First-principles data

triclinic Ag10Si4O13 (P-1), point defect C_{O}, site 2i at 0.18 0.12 0.22 | r²SCAN with HSE06 band edges | number of singly occupied orbitals in the +1 charge state 1 | number of singly occupied orbitals in the 0 charge state 0.00 | number of singly occupied orbitals in the -1 charge state 1
monoclinic Rb2YScTe4 (P2/m), point defect Vac_{Sc} | r²SCAN+rVV10 with HSE06 band edges (remark: further charges may be stable) | number of singly occupied orbitals in the +1 charge state 0.00 | number of singly occupied orbitals in the -2 charge state 1 | number of singly occupied orbitals in the -3 charge state 0.00
monoclinic Sr2MnWO6 (P21/c), (001) facet, O-terminated, with 2 Sr beneath, from the bulk band edges | HSE06 hybrid DFT | E_vac − E_VBM 3.78 eV
orthorhombic potassium germanyl phosphate (KGeO(PO4)) (Pna21), point defect As_{Ge}, site 4a at 0.25 0.75 0.81, in the growth that favours it most | r²SCAN with HSE06 band edges (remark: further charges may be stable) | E_form (E_F at midgap) 0.41 eV
La5Ru2Sn (I4/mcm), (001) surface, ending in 2 La over LaRu2 | r2SCAN meta-GGA | work function Φ 2.55 eV
cadmium telluride (CdTe), Cl_{Te}-Cl_{Te} | r2SCAN meta-GGA (remark: the host may rearrange around Cl_Te–Cl_Te(0)) | (2+/0) level relative to the valence band maximum 0.98 eV
ScAl3N4 (Cm), C on N's site, site 2a at 0.3 0 0.29, in the growth that favours it most | r²SCAN with HSE06 band edges | formation energy (charge +3, Fermi level at VBM) -0.74 eV | formation energy (charge +2, Fermi level at VBM) 0.34 eV | formation energy (charge +1, Fermi level at VBM) 0.79 eV | formation energy (charge 0, Fermi level at VBM) 1.77 eV | formation energy (charge -1, Fermi level at VBM) 3.56 eV
orthorhombic calcium pyroniobate (Ca2Nb2O7) (Cmc21), (110) facet, CaO-terminated, with O beneath, from the bulk band edges | r2SCAN meta-GGA | E_vac − E_VBM 6.33 eV
monoclinic InSiSe3 (C2/m), (001) facet, Se-terminated, with Si beneath | r²SCAN+rVV10 | out-of-plane displacement of outer selenium atoms (positive away from the slab centre) 0.01 Å
K6Si2O7 (P21/c), C on O's site, site 2a at 0 0 0 | DD-RSH-CAM | (2+/+) level relative to the valence band maximum 2.35 eV | (2+/+) level's depth below the conduction band minimum 5.59 eV | (+/0) level relative to the valence band maximum 3.53 eV | (+/0) level's depth below the conduction band minimum 4.41 eV | (0/−) level relative to the valence band maximum 5.71 eV | (0/−) level's depth below the conduction band minimum 2.22 eV
monoclinic BaSi7N10 (Pc), point defect Pr_{Ba} | r²SCAN with HSE06 band edges | 0–0 transition energy for hole capture starting from charge state 0 3.92 eV | Franck–Condon relaxation energy on hole trapping by the 0 charge state 0.91 eV | mean energy of the phonons coupled to hole capture by a centre of charge 0 66 meV | classical energy barrier for hole capture by multiphonon emission at charge 0 2.47 eV | luminescence peak if a centre of charge 0 captures a hole radiatively 3.00 eV | free-to-bound emission linewidth at 300 K (hole capture in charge state 0) 0.62 eV
Y3Pd (Pnma), (100) surface, ending in Y over Pd | r2SCAN meta-GGA | surface formation energy 1.13 J/m²
chalcostibite copper antimony disulfide, point defect N_{S}, site 4c at 0.12 0.25 0.32 | HSE06 hybrid DFT | (0/−) level relative to the valence band maximum 0.15 eV | (0/−) level's depth below the conduction band minimum 1.47 eV
orthorhombic Cd2ZnTe2Se (Cmc21), point defect N_{Se} | r²SCAN+rVV10 with HSE06 band edges | (0/−) level relative to the valence band maximum 0.06 eV | (0/−) level's depth below the conduction band minimum 1.69 eV
monoclinic HZO (HfZrO4) (P21), point defect Y_{Hf} | r²SCAN with HSE06 band edges | number of singly occupied orbitals in the +1 charge state 0.00 | number of singly occupied orbitals in the 0 charge state 1 | number of singly occupied orbitals in the -1 charge state 0.00
monoclinic Cu2SiSe3 (Cc), point defect P_{Si} | DD-RSH-CAM | (+/0) level relative to the valence band maximum 0.39 eV | (+/0) level's depth below the conduction band minimum 1.39 eV | (0/−) level relative to the valence band maximum 0.84 eV | (0/−) level's depth below the conduction band minimum 0.94 eV